r²SCAN+rVV10 run on CsAg2Br3 (space group Cmcm) finished: me*[010] = 0.33 m0, a-axis electron effective mass = 0.36 m0, c-axis electron effective mass = 0.40 m0
r²SCAN+rVV10 run on C₁₀H₁₀CuN₂O₄ (space group P-1, no. 2) finished: effective mass mn* for electrons 4° away from the a axis = 37 m0
r²SCAN+rVV10 run on C₆H₇BrClN (space group P-1, no. 2) finished: effective mass mn* for electrons 5° away from the a axis = 2.7 m0, effective electron mass at 9° to the b* axis = 4.5 m0, electron effective mass me* at 12° from the (001) normal = 12 m0
r²SCAN run on SmCuO₂ (space group R-3m, no. 166) finished: mn* parallel to the (001) plane = 0.62 m0, c-axis electron effective mass = 0.73 m0
r²SCAN+rVV10 run on Rb₂ZnBr₄ (space group Pnma, no. 62) finished: me*[010] = 0.36 m0, a-axis electron effective mass = 0.37 m0, c-axis electron effective mass = 0.40 m0
r²SCAN run on MgMnPa₂O₈ (space group C2, no. 5) finished: conduction-band effective mass 6° off the bc-plane normal = 2.2 m0, me*[010] = 8.1 m0, electron effective mass me* at 6° from c = 13 m0
r²SCAN+rVV10 run on K₆OBr₂Cl₂ (space group C2/m, no. 12) finished: me*[010] = 0.53 m0, effective mass mn* for electrons 9° away from the a axis = 0.58 m0, electron effective mass me* at 9° from the (001) normal = 0.63 m0
r²SCAN+rVV10 run on Na₂TlPbCl₆ (space group R3, no. 146) finished: mn* parallel to the (001) plane = 7.0 m0, c-axis electron effective mass = 46 m0
r²SCAN+rVV10 run on Cs₂RuBr₂Cl₄ (space group I4/mmm, no. 139) finished: mn* parallel to the (001) plane = 24 m0, c-axis electron effective mass = 14 m0
r²SCAN run on SrInPuO₆ (space group P-31c, no. 163) finished: mn* parallel to the (001) plane = 6.0 m0, c-axis electron effective mass = 20 m0
r²SCAN+rVV10 run on Sr₃La₂UAs₆ (space group C2/m, no. 12) finished: me*[010] = 21 m0, effective mass mn* for electrons 16° away from the a axis = 22 m0, electron effective mass me* at 16° from the (001) normal = 28 m0
r²SCAN+rVV10 run on Ca₂InAlSe₅ (space group Cmc2₁, no. 36) finished: c-axis electron effective mass = 0.52 m0, a-axis electron effective mass = 0.68 m0, me*[010] = 0.85 m0